{"compound": "Bi24Ga7AsO48", "space_group": "Cm", "method": "r²SCANh", "calculated SOC-corrected band gap [eV]": 2.65, "calculated density [g cm⁻³]": 8.41, "E_compound − E_competing phases [meV atom⁻¹]": 76}
{"compound": "Ba4Zr3TiO12", "space_group": "P4/mmm", "method": "HSE06", "calculated SOC-corrected band gap [eV]": 3.37, "calculated density [g cm⁻³]": 6.20, "E_compound − E_competing phases [meV atom⁻¹]": 13}